Simulation summary

[RPBE] Al3Sc (#221), Hf(Al) center (remark: not checked against measurements): formation energy relative to that of Hf's most stable site (extreme Al-rich limit, where a native defect costs no energy) = 3.08 eV, formation energy relative to that of Hf's most stable site (extreme Sc-rich limit, where a native defect costs no energy) = 0.11 eV, formation energy relative to that of Hf's most stable site (chemical potentials midway between their two extremes) = 1.60 eV